formula & symmetry & case & functional & volume per atom [Å³ per atom] \\
\hline
ordered Ge$_{0.5}$Si$_{2.5}$N$_4$ & No. 82 & +1.5% strain applied along the [110] axis & LDA & 9.8 \\
Fe$_5$Ti$_3$ & No. 229 & under biaxial strain of -1% in the (001) plane & GGA-PBEsol & 11.9 \\